{"compound": "diamond cubic Si", "space_group": "Fd-3m", "system": "Ga on Si's site next to S on Si's site, charge 0, spin 1/2, about C3v symmetry, nucleus: Si with 4 Si at 2.35 to 2.36 Å, 3.86 Å from the atom with the most spin, mean of 3 alike", "method": "r2SCAN on HSE06 geometries", "remark": "probably depends on the cell's size; the isotropic part lacks core polarization", "isotropic hyperfine constant a(²⁹Si) [MHz]": -11.2, "b(²⁹Si) (A∥ = a + 2b) [MHz]": -0.72}
{"compound": "HfSiO₄", "space_group": "I4₁/amd, #141", "system": "Fe-for-Hf substitution, charge -2, spin 2, about D2d symmetry, nucleus: Si with 4 O at 1.60 to 1.64 Å, 3.6 Å from the atom with the most spin, mean of 4 alike", "method": "HSE06 hybrid DFT", "remark": "the isotropic part lacks core polarization", "isotropic hyperfine constant a(²⁹Si) [MHz]": -2.52, "b(²⁹Si) (A∥ = a + 2b) [MHz]": -0.45}
{"compound": "4H-SiC", "system": "S-for-C substitution paired with a Si vacancy, 4H polytype, charge +1, spin 3/2, on the hexagonal site of Si and the quasi-cubic site of C, about Cs symmetry, nucleus: Si with 4 C at 1.85 to 1.90 Å, 1.85 Å from the atom with the most spin, mean of 2 alike", "method": "HSE06 hybrid DFT", "remark": "a state with opposed spins is lower; the ground state is unsure; the isotropic part lacks core polarization", "isotropic hyperfine constant a(²⁹Si) [MHz]": 10.8, "b(²⁹Si) (A∥ = a + 2b) [MHz]": -0.17}
{"compound": "alpha-quartz SiO₂", "space_group": "P3₂21, #154", "system": "Cd-for-Si substitution, charge +2, spin 2, about C2 symmetry, nucleus: Si with 4 O at 1.60 to 1.63 Å, 3.44 Å from the atom with the most spin, mean of 2 alike", "method": "PBEsol on HSE06 geometries", "remark": "a lower, rearranged state exists; the ground state is unsure; the isotropic part lacks core polarization", "isotropic hyperfine constant a(²⁹Si) [MHz]": 1.34, "b(²⁹Si) (A∥ = a + 2b) [MHz]": -0.14}